Simulation summary

Calculations on substitutional yttrium on the hafnium site adjacent to substitutional tantalum on the hafnium site in ordered Hf$_{0.5}$Zr$_{0.5}$O$_2$ (No. 7) (polar orthorhombic phase, Hf and Zr in alternate (001) planes, charge 0, atom: Y with 7 O at 2.15 to 2.35 Å, part of the defect) with PBEsol ΔSCF on r2SCAN geometries (remark: such values missed their lab check, which had only other elements) yield a core-level Y 3d binding-energy shift (relative to Y on Hf's site at charge -1) of 0.22 eV.